First-principles data

Compound; Space group; Case; Functional; Calculated band gap [eV]
4H-Ge; P63/mmc; -3% biaxial strain in the (10-10) plane; GFN1-xTB (tight binding); 0.00
trigonal HfZrTiN3; P3m1, No. 156; ε_biax = +0.5% in the (0001) plane; SCAN; 0.00